{"formula": "nitrogen dangling bond with three Ga neighbours plus an added Cl atom, near the interface of Si3N4 grown on the polar faces of Al0.25Ga0.75N", "case": "d = 1.0 Å into Al0.25Ga0.75N, interface 2: N-polar Al0.25Ga0.75N(000-1)/Si3N4", "xc": "hybrid DFT (HSE06)", "remark": "one site in one model; a lower structure may be missing; the passivant also bonds to other atoms; the passivant doesn't stay bonded at the defect; the defect moves or rebonds away from this site; this method missed its lab check", "ε(0/-2) − E_VBM, Al0.25Ga0.75N [eV]": 2.02}